Calculated properties

Ni<sub>2</sub>AuSn<sub>4</sub> [R-3m], In<sub>Au</sub>, 1 in 4 | r²SCAN | a-axis lattice constant 4.274 Å | unit-cell parameter c 26.62 Å | average distance from the dopant site to its 8 nearest neighbors 2.905 Å | lattice volume change on a per-atom basis 1.818 %
Ti2Pt3 [Cmcm], (010) surface, 9.5 Å film | r²SCAN | average nearest-neighbor distance ⟨d<sub>NN</sub>⟩ 2.605 Å | distance between the top and bottom atomic planes of the slab 7.122 Å | smallest interatomic separation 2.582 Å